At the PBEsol level, cubic Cr2Ta (Fd-3m) shows a bulk modulus of 263 GPa.

At the PET-OMat-S (machine-learned potential) level, tetragonal GaAg2BS4 (I-4) shows a bulk modulus of 72 GPa.

According to r2SCAN, CuCo5 (P-62m) has a bulk modulus of 214 GPa.

According to SevenNet-0 (machine-learned potential), triclinic AlGaCu2OSe3 (P1) has a bulk modulus of 31 GPa.